Simulation summary

According to r²SCAN+rVV10, the reaction HfCl4 → HfCl3* + Cl* on a-HfO2 surface covered with fluorine at 6.7 atoms/nm² (1.19 nm² supercell) (remark: an unconfirmed saddle; one patch of a glass that a learned potential made; the saddle may be that of another motion; the slab has a lower form) has a QTAIM charge of the reacting F atom at the transition state of -0.79 e and a QTAIM charge of the reacting Cl atom at the transition state of -0.69 e.